Calculated properties

At the DFT (PBEsol) level, Mg2ZrCu4Ge (P4/mmm) shows a bulk modulus B0 of 99 GPa. According to PET-OMat-S+D3(BJ) (machine-learned potential), O10 Ta1 V3 (P1) has a bulk modulus B0 of 117 GPa. According to DFT (PBEsol), K2SrCd2S4 (C2/m) has a bulk modulus B0 of 26 GPa. At the DFT (PBEsol) level, CsAuZnTeSe (C2/m) shows a bulk modulus B0 of 20 GPa. According to PET-OMat-S (machine-learned potential), Sc4NiCu3 (P4/mmm) has a bulk modulus B0 of 91 GPa. According to DFT (PBEsol), Ca2 N1 Ni1 Pt1 (P4/mmm) has a bulk modulus B0 of 96 GPa. According to DFT (PBEsol), Ca2Ni3As (R-3m) has a bulk modulus B0 of 101 GPa. According to PET-OMat-S (machine-learned potential), Se2 Te1 Zn3 (P3m1) has a bulk modulus B0 of 50 GPa. According to PET-MAD-S 1.6 (machine-learned potential), N1 Sc1 Zr1 (P-6m2) has a bulk modulus B0 of 121 GPa. According to PET-OMat-S (machine-learned potential), Nb1 Si1 Tb1 (P4/nmm) has a bulk modulus B0 of 93 GPa. According to DFT (PBEsol), CsB2NbO6 (R-3m) has a bulk modulus B0 of 60 GPa. At the HISS+SOC level, Cu2 Mg1 Se1 Si1 Te3 (Cm) shows a bulk modulus B0 of 54 GPa. At the DFT (PBEsol) level, Be1 Hg1 Te4 Zn2 (P-4m2) shows a bulk modulus B0 of 50 GPa. At the PET-OMat-S (machine-learned potential) level, B4 N3 P1 (Pm) shows a bulk modulus B0 of 272 GPa. According to MACE-MPA-0+D3(BJ) (machine-learned potential), Br1 I3 O4 Y4 (Cm) has a bulk modulus B0 of 24 GPa. According to DFT (PBEsol), NbPt3 (Pm-3m) has a bulk modulus B0 of 279 GPa. According to MACE-MPA-0 (machine-learned potential), N6 Ta4 V1 Zr1 (P-6) has a bulk modulus B0 of 236 GPa. According to rVV10, Al4 S3 Te1 (Cm) has a bulk modulus B0 of 30 GPa. According to DFT (PBEsol), Nb1 O4 Y1 (P2/c) has a bulk modulus B0 of 161 GPa. At the PET-OMat-S (machine-learned potential) level, Ag3 Al1 In2 Pd3 Pt3 (Cmm2) shows a bulk modulus B0 of 131 GPa. According to DFT (PBEsol), Ba2VSbO6 (Fm-3m) has a bulk modulus B0 of 156 GPa. At the HSE06 hybrid DFT level, Hf2TaNbGe2 (Immm) shows a bulk modulus B0 of 166 GPa. At the DFT (PBEsol) level, Ca1 Sb1 Sn2 (P4/mmm) shows a bulk modulus B0 of 51 GPa. At the DFT (PBEsol) level, Al8 La1 Sc3 (P3m1) shows a bulk modulus B0 of 83 GPa. According to DFT (PBEsol), Ga2 Mg1 N4 Sn1 (I-42m) has a bulk modulus B0 of 156 GPa. At the CAM-B3LYP level, Ba1 Cd1 O2 (P3_121) shows a bulk modulus B0 of 78 GPa. According to r²SCAN+rVV10, Hf1 Se3 Te1 W1 (P3m1) has a bulk modulus B0 of 40 GPa. At the PET-MAD-S 1.6+D3(BJ) (machine-learned potential) level, Ag5 Ba2 Bi1 S3 Se3 (Cm) shows a bulk modulus B0 of 52 GPa. According to DFT (PBEsol), Au1 Ga1 Hf4 N2 (P-6m2) has a bulk modulus B0 of 179 GPa. At the SevenNet-0 (machine-learned potential) level, Lu4 N1 O3 (Pm-3m) shows a bulk modulus B0 of 160 GPa. At the DFT (PBEsol) level, Cl1 I4 Rb5 (Immm) shows a bulk modulus B0 of 12 GPa. At the SevenNet-0 (machine-learned potential) level, BaSrB2S5 (P1) shows a bulk modulus B0 of 20 GPa.